DFT results

We ran DFT-r2SCAN on orthorhombic LaMgGa2 in Pnma, No. 62 and found that its electron occupation of the 5d subshell per lanthanum atom is 2.1, its La 5d-band center vs. E_F (occupied states) is -1.65 eV, its electron occupation of the 4f subshell per lanthanum atom is 0.1, its La 4f-band center vs. E_F (occupied states) is -1.24 eV, its electron occupation of the 4s subshell per gallium atom is 1.2 and its Ga 4s-band center vs. E_F (occupied states) is -6.35 eV.